## Al2RuTc4Mo5W2 (P4/mmm, tetragonal)
DFT-PBEsol results
net spin moment: 0.00 μB/atom

## Ta3Sb (Pm-3n), (100) surface
DFT-PBEsol results
surface energy per unit area: 2.45 J/m^2